With r²SCAN, we obtain for an O atom (bonded to 1 In and 3 Zn; 2.81 Å from the defect) at an O vacancy holding one H (charge -1; as H on metal; the missing O was bonded to 2 Ga and 1 Zn; nearest metals Ga at 1.4 Å, Ga at 1.4 Å, Zn at 1.9 Å, Ga at 3.8 Å and In at 3.8 Å) in a-InGaZnO4 at a low density of 5.24 g/cm³ (remark: such values missed their lab check; a learned potential made the glass; metals trap two of the electrons, and in HSE06 such forms are almost never as stable as charge +1) a nuclear quadrupole coupling constant C_Q of ¹⁷O of 1.02 MHz and a quadrupolar asymmetry parameter ηQ of 0.84.